{"compound": "adsorbed HI + adsorbed O → adsorbed OH + adsorbed I over Mo(110)", "method": "optB88-vdW//rev-vdW-DF2", "remark": "not checked against measurements", "ΔE_rxn (species adsorbed separately) [eV]": -1.32}
{"compound": "elementary step CH2C(CH2)CH2O* + * → CH2C(CH)CH2O* + H* on Ru(10-15)", "method": "rev-vdW-DF2", "remark": "not checked against measurements", "ΔE_rxn (species adsorbed separately) [eV]": -0.07}